Simulation summary

Calculations on CaZrTiPt₂ (space group #119) with r2SCAN yield a ρph(300 K) in the ab plane of 27.29 μΩ·cm, an e-ph resistivity at 300 K (I ∥ c) of 17.74 μΩ·cm, a total EPC strength λ of 0.208 and a mean free path of electrons at 300 K of 11.13 nm.
Calculations on Nb2AlSb3 (space group P-4m2) with PBEsol (remark: doubtful) yield a ρph(300 K) in the ab plane of 32.86 μΩ·cm, an e-ph resistivity at 300 K (I ∥ c) of 46.26 μΩ·cm, a total EPC strength λ of 0.107 and a mean free path of electrons at 300 K of 15.95 nm.
Calculations on ScZrP (space group #129) with r2SCAN yield a ρph(300 K) in the ab plane of 40.59 μΩ·cm, an e-ph resistivity at 300 K (I ∥ c) of 129.0 μΩ·cm, a total EPC strength λ of 0.604 and a mean free path of electrons at 300 K of 2.796 nm.
Calculations on Ti₄C₂SbP (space group #187) with r2SCAN yield a ρph(300 K) in the ab plane of 43.20 μΩ·cm, an e-ph resistivity at 300 K (I ∥ c) of 145.8 μΩ·cm, a total EPC strength λ of 0.794 and a mean free path of electrons at 300 K of 3.251 nm.
Calculations on CuInSb (space group #129) (on the lattice of AuInSb) with r2SCAN yield a ρph(300 K) in the ab plane of 18.82 μΩ·cm, an e-ph resistivity at 300 K (I ∥ c) of 26.92 μΩ·cm, a total EPC strength λ of 0.821 and a mean free path of electrons at 300 K of 5.752 nm.
Calculations on ScAlB₄ (space group #191) (1 + 1 superlattice) with r2SCAN yield a ρph(300 K) in the ab plane of 10.02 μΩ·cm, an e-ph resistivity at 300 K (I ∥ c) of 5.207 μΩ·cm, a total EPC strength λ of 0.308 and a mean free path of electrons at 300 K of 16.62 nm.
Calculations on LaRh2SiAs (space group I4mm) with r2SCAN yield a ρph(300 K) in the ab plane of 65.82 μΩ·cm, an e-ph resistivity at 300 K (I ∥ c) of 31.63 μΩ·cm, a total EPC strength λ of 0.587 and a mean free path of electrons at 300 K of 4.525 nm.
Calculations on Zr₆AgP₂ (space group #189) with r2SCAN yield a ρph(300 K) in the ab plane of 124.4 μΩ·cm, an e-ph resistivity at 300 K (I ∥ c) of 49.84 μΩ·cm, a total EPC strength λ of 0.643 and a mean free path of electrons at 300 K of 2.374 nm.